Simulation summary

Ni substituting for one Co atom at a depth of 1.9 Å in Co/Si-terminated CoSi2(110)
functional: rev-vdW-DF2
vertical offset of Ni above the highest atoms of the clean substrate: -1.96 angstrom
off-centre displacement of the nickel atom: 0.03 angstrom
shortest d(Ni–Si): 2.30 angstrom
Bader charge on Ni: -1.04 e
Δr_max (host atoms): 0.14 angstrom